Simulation summary

amorphous InZnO_x (In/Zn = 2/1), Zn atom (neighbours O at 1.92, 1.95, 1.97 and 2.13 Å; nearest metal Zn at 2.69 Å; 2.83 Å from the defect) at interstitial H (charge +1; as a hydroxyl; nearest metals In at 2.7 Å, In at 2.8 Å, Zn at 2.8 Å, In at 2.9 Å and In at 3.1 Å) by r2SCAN ΔSCF (remark: not checked against measurements; a learned potential made the glass; without the cell's charged background, about 0.2 eV higher per unit of positive charge) => core-level Zn 2p binding-energy shift (relative to its element's mean in the defect-free film) 0.43 eV
amorphous In-Zn oxide (In:Zn = 1:2), Zn atom (neighbours O at 1.93, 1.94, 2.01 and 2.05 Å; nearest metal Zn at 2.85 Å; 2.39 Å from the defect) at interstitial H (charge +1; as a hydroxyl; nearest metals Zn at 2.4 Å, Zn at 2.4 Å, Zn at 2.5 Å, Zn at 2.6 Å and In at 2.8 Å) by LAK ΔSCF on r2SCAN geometries (remark: not checked against measurements; a learned potential made the glass; without the cell's charged background, about 0.2 eV higher per unit of positive charge) => core-level Zn 2p binding-energy shift (relative to its element's mean in the defect-free film) 0.35 eV
amorphous phase of In-Ga-Zn-O with 1:1:2 cation stoichiometry, Zn atom (neighbours O at 1.91, 1.97, 1.98 and 2.06 Å; nearest metal Zn at 2.89 Å), quenched sample no. 7, free of defects by LAK ΔSCF on r2SCAN geometries (remark: not checked against measurements; a learned potential made the glass) => core-level Zn 2p binding-energy shift (relative to its element's mean in the defect-free film) -0.38 eV
amorphous phase of In-Ga-Zn-O with 4:2:3 cation stoichiometry, Zn atom (with a share of the trapped electrons; neighbours O at 1.93, 2.00 and 2.08 Å; nearest metal In at 2.52 Å; 1.8 Å from the defect) at an O vacancy with one H 2.7 Å away (charge -1; as H on metal; the missing O was bonded to 1 In, 1 Ga and 1 Zn; the metals nearest to the vacant site are Zn at 1.8 Å, In at 1.8 Å, In at 2.8 Å, In at 2.9 Å and Ga at 3.1 Å) by HSE06 ΔSCF on r2SCAN geometries (remark: not checked against measurements; a learned potential made the glass; metals trap two of the electrons, and in HSE06 such forms are almost never as stable as charge +1; without the cell's charged background, about 0.2 eV higher per unit of positive charge) => core-level Zn 2p binding-energy shift (relative to its element's mean in the defect-free film) -0.18 eV
alpha-Al2O3 (R-3c), Ge on Al's site next to Zn on Al's site, charge 0, atom: Zn with 6 O at 1.91 to 2.26 Å, part of the defect by r2SCAN ΔSCF (remark: such values missed their lab check, which had only other elements) => core-level Zn 2p binding-energy shift (relative to Zn on Al's site at charge -1) 0.63 eV, initial-state part of the Zn 2p shift (relative to Zn on Al's site at charge -1) 0.68 eV, final-state (screening) part of the Zn 2p shift (relative to Zn on Al's site at charge -1) -0.05 eV
amorphous GaZnO_x (Ga/Zn = 1/2), Zn atom (with a share of the trapped electrons; neighbours O at 1.95, 2.00 and 2.07 Å; nearest metal Ga at 2.41 Å; 4.01 Å from the defect) at interstitial H (charge -1; as a hydroxyl; nearest metals Zn at 2.2 Å, Zn at 2.4 Å, Zn at 2.4 Å, Zn at 2.5 Å and Zn at 2.6 Å) by r2SCAN ΔSCF (remark: not checked against measurements; a learned potential made the glass; metals trap two of the electrons, and in HSE06 such forms are almost never as stable as charge +1; includes a lasting rearrangement of the glass; without the cell's charged background, about 0.2 eV higher per unit of positive charge) => core-level Zn 2p binding-energy shift (relative to its element's mean in the defect-free film) -0.36 eV
amorphous GaZnO_x (Ga/Zn = 1/1), Zn atom (neighbours O at 1.92, 1.94 and 2.08 Å; H at 1.59 Å; nearest metal Zn at 2.83 Å; 1.59 Å from the defect) at interstitial H (charge -1; as H on metal; nearest metals Zn at 1.6 Å, Zn at 1.8 Å, Ga at 3.1 Å, Ga at 3.1 Å and Zn at 3.3 Å) by HSE06 ΔSCF on r2SCAN geometries (remark: not checked against measurements; a learned potential made the glass; usually not the lowest form at this charge; without the cell's charged background, about 0.2 eV higher per unit of positive charge) => core-level Zn 2p binding-energy shift (relative to its element's mean in the defect-free film) -0.18 eV
amorphous phase of In-Ga-Zn-O with 1:3:6 cation stoichiometry, Zn atom (neighbours O at 1.93, 1.98 and 2.00 Å; H at 1.62 Å; nearest metal Zn at 2.72 Å; 1.62 Å from the defect) at an O vacancy holding one H (charge -1; as H on metal; the missing O was bonded to 1 Ga and 3 Zn; nearest metals Zn at 1.9 Å, Zn at 2.0 Å, Ga at 2.1 Å, Zn at 2.7 Å and Ga at 2.8 Å) by LAK ΔSCF on r2SCAN geometries (remark: not checked against measurements; a learned potential made the glass; metals trap two of the electrons, and in HSE06 such forms are almost never as stable as charge +1; without the cell's charged background, about 0.2 eV higher per unit of positive charge) => core-level Zn 2p binding-energy shift (relative to its element's mean in the defect-free film) 0.07 eV
amorphous In-Zn oxide (In:Zn = 1:5), Zn atom (neighbours O at 1.94, 1.95, 1.99 and 2.04 Å; nearest metal Zn at 2.76 Å; 2.49 Å from the defect) at interstitial H (charge +1; as a hydroxyl; nearest metals Zn at 2.2 Å, Zn at 2.4 Å, Zn at 2.5 Å, Zn at 2.6 Å and Zn at 3.0 Å) by HSE06 ΔSCF on r2SCAN geometries (remark: not checked against measurements; a learned potential made the glass; includes a lasting rearrangement of the glass; without the cell's charged background, about 0.2 eV higher per unit of positive charge) => core-level Zn 2p binding-energy shift (relative to its element's mean in the defect-free film) 0.32 eV